Within r²SCAN, Y2IrAlH12 (I-42d) is found to have a magnetization M of 0.0 μB/atom.